DFT results

LDA predicts that Ag₃I₂ClBr₆ [C2/m, No. 12] (remark: doubtful: it includes the strain energy of another functional's geometry) has an energy of mixing from AgIBr2 and AgClBr2 in the C2/m structure of 5.048 meV/atom.